Q: What does r2SCAN meta-GGA give for TiTa3B4 [Pmm2]?
A: The volume per atom is 11.0 Å³/atom.

Task: estimate the r2SCAN meta-GGA result for Ca4Cu4Si3 [Cmcm].
Answer: volume per atom 19.7 Å³/atom

Task: estimate the r2SCAN meta-GGA result for Sc4SiTe3 [P2/c].
Answer: volume per atom 24.4 Å³/atom

Task: estimate the r2SCAN meta-GGA result for BaRhIrAs2 [I-4m2].
Answer: volume per atom 21.4 Å³/atom